According to DD-PBE0 on HSE06 geometries, the Zr–Mg complex (Zr_Al–Mg_Al) in sapphire (alumina) (charge +1, spin 1/2, about C1 symmetry, nucleus: Al with 6 O at 1.85 to 1.95 Å, 3.28 Å from the atom with the most spin) (remark: the sign means little, as η is near 1) has an e²qQ/h of ²⁷Al of 1.97 MHz. At the r²SCAN on HSE06 geometries level, the Zn–Mg complex (Zn_Al–Mg_Al) in w-aluminum nitride (charge 0, spin 1, about Cs symmetry, nucleus: Al with 4 N at 1.84 to 1.92 Å, 3.84 Å from the atom with the most spin, mean of 2 alike) shows an e²qQ/h of ²⁷Al of 4.90 MHz and a net spin within the atom's Voronoi cell of -0.002 electrons.